At the r²SCAN level, Al at the Σ11 (113)[11̄0] STGB in bcc Mo (area per solute atom of 0.99 nm²) (remark: this method missed its lab check) shows a ΔE_seg for the most stable segregation site, bulk Mo substitutional reference (negative = attractive) of -0.47 eV.